Task: estimate the DD-PBE0 result for one extra water molecule, undissociated or as two hydroxyl groups, in amorphous Ga-Zn oxide with Ga:Zn = 1:2 (at a site beside a void where it rests at charge 0 as two hydroxyls, with O bonded to Ga at 1.90 Å, Zn at 2.03 Å, Zn at 2.44 Å, and O bonded to Zn at 1.99 Å, Zn at 2.05 Å, Zn at 2.36 Å) (remark: a learned potential made the glass; not checked against measurements, and a related check on crystals missed; one site in one model).
Answer: energy change on splitting the molecule into two hydroxyl groups -0.48 eV